Calculated properties

[transition-state theory on HSE06-D3(BJ)//r2SCAN+rVV10] amorphous SiO2 with 4.1 OH per nm², reaction O-H* + BuCN → O-(BuCN·H)* (BuCN = pentanenitrile), 1.45 nm² cell, gas at 10 Pa (remark: r2SCAN+rVV10 missed its lab check on sticking probabilities; a lower path may exist; one patch of a glass that a learned potential made; the product can fall back, so it assumes a further step that takes 1 s; the slab has a lower form): common logarithm of the net per-site reaction rate in s⁻¹ at 150 °C, competition from other reactions ignored = -10.8, common logarithm of the net per-site reaction rate in s⁻¹ at 250 °C, competition from other reactions ignored = -10.8, common logarithm of the net per-site reaction rate in s⁻¹ at 350 °C, competition from other reactions ignored = -11.4, common logarithm of the net per-site reaction rate in s⁻¹ at 450 °C, competition from other reactions ignored = -11.9
[transition-state theory on r2SCAN+rVV10] bare Ru(0001), reaction [C2H3O2]* + TiCl4 → Cl* + [C2H3O2]TiCl3* at a full inhibitor layer of acetic acid (bound by AcOH → C2H3O2* + ½ H2; 7.6 per nm²), less one molecule per cell,, 1.57 nm² cell, gas at 10 Pa (remark: not checked against measurements; from a constrained structure, not a true saddle; the product can fall back, so it assumes a further step that takes 1 s; with estimated vibrations): common logarithm of the net per-site reaction rate in s⁻¹ at 150 °C, competition from other reactions ignored = 4.0, common logarithm of the net per-site reaction rate in s⁻¹ at 250 °C, competition from other reactions ignored = 2.7, common logarithm of the net per-site reaction rate in s⁻¹ at 350 °C, competition from other reactions ignored = 0.3
[transition-state theory on optB88-vdW//r2SCAN+rVV10] a-Si3N4 slab terminated by NH2 (4.3 nm⁻²) and NH (4.3 nm⁻²), reaction [C2H3O2]* + WCl5 → Cl* + [C2H3O2]WCl4 at a full inhibitor layer of acetic acid (bound by AcOH + NH2* → C2H3O2* + NH3; 4.3 per nm²), 1.16 nm² cell, gas at 10 Pa (remark: not checked against measurements; its edge-sharing tetrahedra may be unusually reactive; one patch of a glass that a learned potential made; the slab has a lower form; with estimated vibrations): common logarithm of the net per-site reaction rate in s⁻¹ at 250 °C, competition from other reactions ignored = -2.7, common logarithm of the net per-site reaction rate in s⁻¹ at 400 °C, competition from other reactions ignored = -2.2, common logarithm of the net per-site reaction rate in s⁻¹ at 550 °C, competition from other reactions ignored = -1.9
[transition-state theory on r2SCAN+rVV10] bare W(110), reaction [C11H19O2]* + Hf(NMe2)4 → NMe2* + [C11H19O2]Hf(NMe2)3* (Hf(NMe2)4 = tetrakis(dimethylamido)hafnium) at a full inhibitor layer of 2,2,6,6-tetramethyl-3,5-heptanedione (enol) (bound by Hthd → C11H19O2* + ½ H2; 1.3 per nm²), 1.48 nm² cell, gas at 10 Pa (remark: not checked against measurements; from a constrained structure, not a true saddle; the final products' energy is unknown; with estimated vibrations): common logarithm of the net per-site reaction rate in s⁻¹ at 150 °C, competition from other reactions ignored = -55.3, common logarithm of the net per-site reaction rate in s⁻¹ at 250 °C, competition from other reactions ignored = -46.1, common logarithm of the net per-site reaction rate in s⁻¹ at 350 °C, competition from other reactions ignored = -39.7